copper in Fm-3m, No. 225, (110) face, t_film = 7.5 Å | DFT (PBEsol) | surface energy per unit area: 1.91 J m⁻² [experiment: Cu (Fm-3m): mean surface energy 1.65 J/m² (solid-vapour)]
ordered In0.25Ga0.75S in P3m1, No. 156, Te_S (site 2 of 4), 1 out of 16 | r²SCAN+D3(BJ) | substitutional energy: 1.03 eV
1T-tin diselenide in P-3m1, No. 164, sheet, 2L | RPBE | ionisation energy: 5.87 eV
Ga4Sc3AlO12 in P1, No. 1 | MACE-MPA-0 (machine-learned potential) | Voigt–Reuss–Hill shear modulus: 57.49 GPa | polycrystalline Young's modulus (Hill): 151.7 GPa | highest phonon frequency at q = 0 for the cell used in the calculation: 715.8 cm⁻¹ | ΔH_mix relative to GaAlO3 (Cm) and GaScO3 (Cm): -20.19 meV atom⁻¹ | VRH Poisson's ratio: 0.320 | aggregate compressional wave velocity VP: 6.942 km/s
GaAl2AsSb2 in P3m1, (11-20) surface, 4.3 Å film | PET-OMat-S (machine-learned potential) | surface energy per unit area: 0.43 J m⁻²
CsRbPdCl6 in F-43m, No. 216, Cu_i⁰, supercell of 36 atoms | B3LYP | largest local magnetic moment (spin contribution): 0.556 μ_B
ordered MoS1.5Se0.5, sheet | DFT (PBEsol) (remark: doubtful) | ionisation energy: 5.57 eV
AlBN2 in Pmc21, (010) surface, 15.0 Å film | HSE06 hybrid DFT | ionisation energy: 6.00 eV
ordered Sn0.5Si0.5O2 in C2221, No. 20, (110) face, t_film = 15.8 Å | DFT (PBE) | electron affinity χ: 5.70 eV
Ba4Ta2O9 in P63/m, neutral Ba vacancy (site 3 of 3), 30-atom cell | SCAN | net μ_spin per cell: 2 μ_B | largest local magnetic moment (spin contribution): 0.162 μ_B
TaSeS in R3m, No. 160 | PBE+D3(BJ) | electronic density of states near the Fermi level (within about 0.2 eV): 0.596 states/eV per atom
potassium lutetium tetrafluoride in R-3m, No. 166, V_Lu⁰, supercell of 24 atoms | PBE+D3 | computed largest gap near EF: 5.274 eV | computed electronic gap between occupied and empty levels: 0.555 eV